r2SCAN predicts that a (11-20) slab of CoF6Rh (R-3, No. 148) (d_slab = 12.4 Å) has a magnetic moment of 0.5 μB per atom.

PBEsol gives BaSrMn2F12 (R-3m) a magnetic moment of 0.4 μB per atom.

PBEsol+SOC predicts that Ca4HgMnO6 (C2/m, No. 12) has a magnetic moment of 0.4 μB per atom.

PBEsol gives a (10-10) film of Pd4Cu3Ga2 (about 7 Å thick (on the ordered crystal's own axes), with Mn for the outermost Cu) a magnetic moment of 0.5 μB per atom.

HISS gives MnMo3Ru2 (P4/mmm, No. 123) a magnetic moment of 0.7 μB per atom.

r²SCAN+rVV10 predicts that a (110) slab of CoSc (Pm-3m, No. 221) (d_slab = 8.7 Å) (remark: doubtful) has a magnetic moment of 0.2 μB per atom.

PBEsol predicts that FeIn2Se4 (I-42m, No. 121) has a magnetic moment of 0.6 μB per atom.

r²SCAN+D3(BJ) predicts that the (11-20) surface of corundum-type V2O3 (R-3c) (4.8 Å film) has a magnetic moment of 0.8 μB per atom.

PBEsol gives CoMn2Zn (F-43m, No. 216) (remark: doubtful) a magnetic moment of 0.3 μB per atom.

LDA predicts that Co3OsV4 (Im-3m, No. 229) has a magnetic moment of 0.7 μB per atom.

r²SCAN+rVV10 gives a (100) slab of CaCl6CsMn (C2, No. 5) (d_slab = 6.9 Å) a magnetic moment of 0.4 μB per atom.

LDA gives a (101) slab of Al3CoRh2 (P4/mmm, No. 123) (d_slab = 11.1 Å) a magnetic moment of 0.0 μB per atom.

r2SCAN predicts that Co4Ni3Pt3 (Cmmm) has a magnetic moment of 1.1 μB per atom.

HSEsol predicts that a (11-20) slab of Co3Ni2Pt (P3m1, No. 156) (d_slab = 7.7 Å) has a magnetic moment of 1.3 μB per atom.

PBEsol+U predicts that a (001) film of Tm (about 8 Å thick, with La for the outermost Tm) (remark: doubtful) has a magnetic moment of 0.6 μB per atom.

LDA predicts that a (110) slab of AlCo2Ir (P4/mmm, No. 123) (d_slab = 3.7 Å) has a magnetic moment of 0.7 μB per atom.